First-principles data

formula & space group & functional & result \\
\hline
Ag7 Al2 Au1 Sb1 & No. 8 & r2SCAN & mean distance from Al to its 12 nearest neighbours 2.858 Å \\
Al2 Ca6 Ga1 La3 N3 & No. 12 & PBEsol & mean distance from Al to its 12 nearest neighbours 3.463 Å; mean distance from Ga to its 12 nearest neighbours 3.456 Å \\
Al1 Cu10 Ga2 Zn3 & No. 38 & PBEsol & mean distance from Al to its 12 nearest neighbours 2.602 Å \\